| Crystal | Symmetry | System | Functional | Surface energy [J/m²] |
|---|---|---|---|---|
| Sn3NiBa(1 0 0) surface | I4mm | top layer Sn3NiBa, then Sn3NiBa | r2SCAN | 0.62 |
| La3Ta2N6 | I4/mmm | (001) surface, ending in N over La | r2SCAN | 1.09 |